* Nb5Mo in Cmmm, #65, -1.2% uniaxial strain along [010]: DFT-r2SCAN lowest zone-center optical phonon frequency (negative if imaginary) 123.2 1/cm
* Hf2S2SeTe in P3m1, #156: rVV10 lowest zone-center optical phonon frequency (negative if imaginary) 21.25 1/cm